At the DD-PBE0 on HSE06 geometries level, substitutional manganese on the aluminum site ($\mathrm{Mn_{Al}}$) in wurtzite AlN (charge +1, spin 3/2, about Cs symmetry, nucleus: Mn with 4 N at 1.87 to 1.90 Å, part of the defect and with the most spin) shows a net unpaired spin inside the atomic Voronoi polyhedron of 3.028 electrons. At the r2SCAN on HSE06 geometries level, substitutional zinc on the silicon site ($\mathrm{Zn_{Si}}$) in β-SiC (3C polytype, charge -1, spin 1/2, about C3v symmetry, nucleus: Si with 4 C at 1.88 to 1.89 Å, 3.43 Å from the atom with the most spin, mean of 3 alike) shows a net unpaired spin inside the atomic Voronoi polyhedron of -0.001 electrons. At the DD-PBE0 on HSE06 geometries level, a defect pair of copper at an interstitial site and substitutional aluminum on the hafnium site ($\mathrm{Cu_{i}}$–$\mathrm{Al_{Hf}}$) in m-HfO$_{2}$ (charge -1, spin 1/2, about C1 symmetry, nucleus: Cu with 2 O at 1.92 to 1.95 Å, 1 Al at 2.53 Å and 3 Hf at 2.60 to 2.84 Å, part of the defect and with the most spin) (remark: this charge is never the stable one) shows a net unpaired spin inside the atomic Voronoi polyhedron of 0.255 electrons. At the r2SCAN on HSE06 geometries level, a defect pair of hydrogen at an interstitial site and substitutional lanthanum on the hafnium site ($\mathrm{H_{i}}$–$\mathrm{La_{Hf}}$) in ordered Hf$_{0.5}$Zr$_{0.5}$O$_{2}$ [Pc] (polar orthorhombic phase, Hf and Zr in alternate (001) planes, charge +1, spin 1/2, about C1 symmetry, nucleus: Hf with 7 O at 2.03 to 2.25 Å, 2.09 Å from the atom with the most spin) (remark: a lower, rearranged state exists) shows a net unpaired spin inside the atomic Voronoi polyhedron of -0.011 electrons. According to r2SCAN on HSE06 geometries, substitutional technetium on the zirconium site ($\mathrm{Tc_{Zr}}$) in monoclinic ZrO$_{2}$ (charge -1, spin 1, about C1 symmetry, nucleus: Tc with 6 O at 2.00 to 2.22 Å, part of the defect and with the most spin) has a net unpaired spin inside the atomic Voronoi polyhedron of 1.682 electrons. According to PBEsol on HSE06 geometries, a defect pair of a selenium substitutional and an antimony substitutional ($\mathrm{Se_{Si}}$–$\mathrm{Sb_{Si}}$) in diamond cubic Si [Fd$\bar{3}$m] (charge 0, spin 1/2, about C3v symmetry, nucleus: Si with 4 Si at 2.36 Å, 4.46 Å from the atom with the most spin, mean of 3 alike) (remark: probably depends on the cell's size) has a net unpaired spin inside the atomic Voronoi polyhedron of 0.003 electrons. At the PBEsol on HSE06 geometries level, substitutional platinum on the gallium site ($\mathrm{Pt_{Ga}}$) in cubic GaAs (charge +1, spin 1, about Cs symmetry, nucleus: As with 4 Ga at 2.45 to 2.46 Å, 6.16 Å from the atom with the most spin, mean of 2 alike) (remark: the ground state is unsure; sensitive to the k-mesh) shows a net unpaired spin inside the atomic Voronoi polyhedron of 0.027 electrons.